Calculated properties

## pristine Ru(0001), ordered monolayer of the amine C12H27N (R-NH2 → RNH2*, R = dodecyl), packing density 5.29 molecules/nm², 1 per supercell
rev-vdW-DF2 results
number of gauche defects in the tails: 0 per cell
average number of bonds to the surface: 1 per molecule
distance from the adsorbed molecule's N to the surface Ru it is bonded to: 2.22 Å

## α-Al2O3 (surface orientation (0001), no adsorbates), ordered monolayer of the carboxylic acid C13H23F3O2 (R-COOH → RCOO* + H*, R = 12,12,12-trifluorododecyl, H* on a surface anion), packing density 3.41 molecules/nm², 2 per supercell
rev-vdW-DF2 results
number of gauche defects in the tails: 0 per cell
average number of bonds to the surface: 1.5 per molecule
mean molecule–substrate oxygen–aluminum bond distance: 1.85 Å

## bare monoclinic HfO2(001), ordered monolayer of the thiol C10H5F17S (R-SH → RS* + H*, R = 1H,1H,2H,2H-perfluorodecyl, H* on a surface anion), 3.79 molecules per nm², 1 per cell
rev-vdW-DF2 results
number of gauche defects in the tails: 0 per cell
average number of bonds to the surface: 2 per molecule
mean molecule–substrate sulfur–hafnium bond distance: 2.75 Å

## pristine Au(111), ordered monolayer of the phosphonic acid C8H19O3P (R-PO(OH)2 → RPO3H* + ½ H2, R = octyl), packing density 4.58 molecules/nm², 1 per supercell
rev-vdW-DF2 results
remark: without the herringbone reconstruction
number of gauche defects in the tails: 0 per cell
average number of bonds to the surface: 2 per molecule
mean molecule–substrate oxygen–gold bond distance: 2.27 Å

## bare Co(0001), ordered monolayer of the phosphonic acid C11H25O4P (R-PO(OH)2 → RPO3H* + ½ H2, R = 11-hydroxyundecyl), 3.81 molecules per nm², 1 per cell
rev-vdW-DF2 results
number of gauche defects in the tails: 0 per cell
average number of bonds to the surface: 3 per molecule
mean molecule–substrate oxygen–cobalt bond distance: 2.13 Å

## pristine Cu(100), ordered monolayer of the thiol C11H24OS (R-SH → RS* + ½ H2, R = 11-hydroxyundecyl), packing density 3.94 molecules/nm², 1 per supercell
rev-vdW-DF2 results
remark: without the metal adatoms that real thiolates bind
number of gauche defects in the tails: 0 per cell
average number of bonds to the surface: 4 per molecule
mean molecule–substrate sulfur–copper bond distance: 2.36 Å

## pristine Mo(110), ordered monolayer of the phosphonic acid C8H19O3P (R-PO(OH)2 → RPO3* + H2, R = octyl), packing density 4.09 molecules/nm², 2 per supercell
rev-vdW-DF2 results
number of gauche defects in the tails: 0 per cell
average number of bonds to the surface: 3.5 per molecule
mean molecule–substrate oxygen–molybdenum bond distance: 2.13 Å

## bare rutile TiO2(110), ordered monolayer of the thiol C12H26S (R-SH → RS* + H*, R = dodecyl, H* on a surface anion), packing density 3.49 molecules/nm², 2 per supercell
rev-vdW-DF2 results
remark: sensitive to the slab's thickness; protons moved, so the layer isn't quite the equation's product
number of gauche defects in the tails: 0 per cell
average number of bonds to the surface: 1 per molecule
mean molecule–substrate sulfur–titanium bond distance: 2.62 Å

## α-cristobalite SiO2(101) with 4.9 single silanols per nm², ordered monolayer of the silanetriol C6H7F9O3Si (O-H* + R-Si(OH)3 → O-Si(OH)2R* + H2O, R = 1H,1H,2H,2H-perfluorohexyl), 2.45 molecules per nm², 1 per cell
rev-vdW-DF2 results
remark: the silanes aren't cross-linked
number of gauche defects in the tails: 0 per cell
average number of bonds to the surface: 1 per molecule
distance from the adsorbed molecule's Si to the surface O it is bonded to: 1.66 Å

## (111)-oriented silicon passivated with one hydrogen atom on each topmost atom, ordered monolayer of the alkene C12H7F17 (Si-H* + R-CH=CH2 → Si-CH2CH2R*, R = 1H,1H,2H,2H-perfluorodecyl), packing density 2.61 molecules/nm², 1 per supercell
rev-vdW-DF2 results
number of gauche defects in the tails: 0 per cell
average number of bonds to the surface: 1 per molecule
distance from the adsorbed molecule's C to the surface Si it is bonded to: 1.91 Å

## bare Pt(111), ordered monolayer of the thiol C11H24S (R-SH → RS* + ½ H2, R = undecyl), 4.28 molecules per nm², 2 per cell
rev-vdW-DF2 results
number of gauche defects in the tails: 0 per cell
average number of bonds to the surface: 2.5 per molecule
mean molecule–substrate sulfur–platinum bond distance: 2.43 Å

## pristine W(110), ordered monolayer of the phosphonic acid C12H27O3P (R-PO(OH)2 → RPO3H* + ½ H2, R = dodecyl), packing density 4.72 molecules/nm², 1 per supercell
rev-vdW-DF2 results
number of gauche defects in the tails: 0 per cell
average number of bonds to the surface: 3 per molecule
mean molecule–substrate oxygen–tungsten bond distance: 2.27 Å

## bare TiN(100), ordered monolayer of the thiol C10H5F17S (R-SH → RS* + ½ H2, R = 1H,1H,2H,2H-perfluorodecyl), 3.2 molecules per nm², 2 per cell
rev-vdW-DF2 results
number of gauche defects in the tails: 1 per cell
average number of bonds to the surface: 2 per molecule
mean molecule–substrate sulfur–titanium bond distance: 2.62 Å

## pristine Ag(111), ordered monolayer of the carboxylic acid C19H38O2 (R-COOH → RCOO* + ½ H2, R = octadecyl), packing density 3.97 molecules/nm², 2 per supercell
rev-vdW-DF2 results
number of gauche defects in the tails: 0 per cell
average number of bonds to the surface: 2.5 per molecule
mean molecule–substrate oxygen–silver bond distance: 2.32 Å

## pristine Rh(111), ordered monolayer of the phosphonic acid C12H27O3P (R-PO(OH)2 → RPO3H* + ½ H2, R = dodecyl), packing density 3.22 molecules/nm², 1 per supercell
rev-vdW-DF2 results
number of gauche defects in the tails: 0 per cell
average number of bonds to the surface: 2 per molecule
mean molecule–substrate oxygen–rhodium bond distance: 2.12 Å

## clean monoclinic WO3(001), ordered monolayer of the phosphonic acid C18H39O3P (R-PO(OH)2 → RPO3H* + H*, R = octadecyl, H* on a surface anion), packing density 3.69 molecules/nm², 2 per supercell
rev-vdW-DF2 results
remark: protons moved, so the layer isn't quite the equation's product
number of gauche defects in the tails: 0 per cell
average number of bonds to the surface: 1 per molecule
mean molecule–substrate oxygen–tungsten bond distance: 2.17 Å

## clean monoclinic ZrO2(-111), ordered monolayer of the thiol C8H18S (R-SH → RS* + H*, R = octyl, H* on a surface anion), packing density 2.25 molecules/nm², 1 per supercell
rev-vdW-DF2 results
number of gauche defects in the tails: 0 per cell
average number of bonds to the surface: 2 per molecule
mean molecule–substrate sulfur–zirconium bond distance: 2.75 Å

## 4H-SiC(0001), with one OH on each top Si atom, ordered monolayer of the silanetriol C12H28O3Si (O-H* + R-Si(OH)3 → O-Si(OH)2R* + H2O, R = dodecyl), packing density 4.07 molecules/nm², 1 per supercell
rev-vdW-DF2 results
remark: on the hexagonally stacked one of this polytype's two terraces; the silanes aren't cross-linked
number of gauche defects in the tails: 0 per cell
average number of bonds to the surface: 1 per molecule
distance from the adsorbed molecule's Si to the surface O it is bonded to: 1.65 Å